Computed values

clean (110) surface of tungsten, one impact of a neutral 50 eV Ar atom, incident at 75° from the normal, on a line that passes 1.79 Å from W at the top and 1.24 Å from W at the top, slab at 0 K by r2SCAN molecular dynamics (remark: the error in the total energy is over a tenth of the energy lost; one trajectory, not a mean) → reflected Ar kinetic energy 49.14 eV, percentage of initial kinetic energy retained by the reflected argon 98.3 %
clean monoclinic HfO2(-111) surface, one impact of a neutral 35 eV Ar atom, incident along the normal, aimed at a point 0.1 Å from the highest Hf atom, on a line that passes 1.69 Å from O at the top and 0.10 Å from Hf 0.9 Å below the top, slab at 0 K by r2SCAN molecular dynamics (remark: not checked against measurements; the total energy wasn't well conserved; one trajectory, not a mean) → reflected Ar kinetic energy 15.52 eV, percentage of initial kinetic energy retained by the reflected argon 44.3 %
initially clean Cu(111) carrying 9.1 Cl per square nanometre, one impact of a neutral 25 eV Ar atom, incident along the normal, aimed at a point 0.1 Å from the middle of the widest gap between the top atoms, on a line that passes 0.09 Å from Cu 0.5 Å below the top and 1.39 Å from Cu 2.5 Å below the top, slab at 0 K by r2SCAN molecular dynamics (remark: not checked against measurements; the total energy wasn't well conserved; one trajectory, not a mean) → reflected Ar kinetic energy 3.41 eV, percentage of initial kinetic energy retained by the reflected argon 13.6 %
GaN(0001) with 0.75 ML Cl (three per four top-layer Ga atoms), one impact of a neutral 15 eV Ar atom, incident along the normal, aimed at a point 0.1 Å from the highest atom, which is Cl, on a line that passes 0.13 Å from Cl 2.1 Å above the top and 0.40 Å from Ga at the top, slab at 0 K by RPBE molecular dynamics (remark: not checked against measurements; one trajectory, not a mean) → reflected Ar kinetic energy 1.97 eV, percentage of initial kinetic energy retained by the reflected argon 13.1 %
α-cristobalite SiO2(101) with 4.9 single silanols per nm², one impact of a neutral 25 eV Ar atom, incident along the normal, aimed at a point 0.1 Å from the highest Si atom, on a line that passes 0.87 Å from O at the top and 1.68 Å from H 0.1 Å above the top, slab at 0 K by r2SCAN molecular dynamics (remark: not checked against measurements; the total energy wasn't well conserved; one trajectory, not a mean) → reflected Ar kinetic energy 2.25 eV, percentage of initial kinetic energy retained by the reflected argon 9.0 %
bare Si0.5Ge0.5(100), with buckled dimers (p(2×2)), one impact of a neutral 15 eV Ar atom, incident along the normal, aimed at a point 0.1 Å from the highest atom, which is Ge, on a line that passes 0.09 Å from Ge at the top and 1.84 Å from Ge 1.7 Å below the top, slab at 0 K by r2SCAN molecular dynamics (remark: not checked against measurements; the slab is thin for this impact; one trajectory, not a mean) → reflected Ar kinetic energy 0.90 eV, percentage of initial kinetic energy retained by the reflected argon 6.0 %, polar emission angle of reflected argon, measured from the target normal 21 degrees, angle between the incident and final velocities of the scattered Ar 159 degrees
initially bare TiN(100), after 2.8 exchanges per nm² of N for 3 Cl, one impact of a neutral 25 eV Ar atom, incident along the normal, aimed at a point 0.1 Å from the highest Ti atom, on a line that passes 0.10 Å from Ti at the top and 0.09 Å from N 1.9 Å below the top, slab at 0 K by r2SCAN molecular dynamics (remark: not checked against measurements; one trajectory, not a mean) → reflected Ar kinetic energy 3.15 eV, percentage of initial kinetic energy retained by the reflected argon 12.6 %, polar emission angle of reflected argon, measured from the target normal 2 degrees, angle between the incident and final velocities of the scattered Ar 178 degrees
bare Ge(100)-p(2×2) surface with asymmetric dimers, one impact of a neutral 50 eV Ar atom, incident along the normal, aimed at a point 0.1 Å from the highest Ge atom, on a line that passes 0.10 Å from Ge at the top and 1.87 Å from Ge 1.6 Å below the top, slab at 0 K by r2SCAN molecular dynamics (remark: not checked against measurements; the slab is thin for this impact; one trajectory, not a mean) → reflected Ar kinetic energy 4.33 eV, percentage of initial kinetic energy retained by the reflected argon 8.7 %, polar emission angle of reflected argon, measured from the target normal 21 degrees, angle between the incident and final velocities of the scattered Ar 159 degrees, kinetic energy of the Ge ejected from the back (the lower of its 2 distinct values) 1.61 eV, kinetic energy of the Ge ejected from the back (the higher of its 2 distinct values) 6.99 eV